K<sub>3</sub>RbP<sub>2</sub>O<sub>7</sub> in C222<sub>1</sub> / r²SCAN / m*<sub>h</sub>,b 11 m₀ / effective hole mass parallel to a 16 m₀ / m<sub>h</sub>* (∥ c) 39 m₀
RbFrAt<sub>2</sub> in R-3m / r2SCAN+rVV10 / basal-plane hole effective mass 2.3 m₀ / m<sub>h</sub>* (∥ c) 2.4 m₀